First-principles data

At the r2SCAN level, the O interstitial at SiO2/4H-SiC interfaces on the two polar faces (0.3 Å into 4H-SiC from interface 1, Si face (0001) of 4H-SiC against SiO2, bonded to 1 C + 1 Si at charge 0 and to 2 Si at charge -2) (remark: one site in one model; one charge is only metastable; its rebonding leaves an atom further out short of a bond; the same calculation in HSE06 missed its lab check) shows a transition level above valence band of 4H-SiC (0/-1) of 2.66 eV.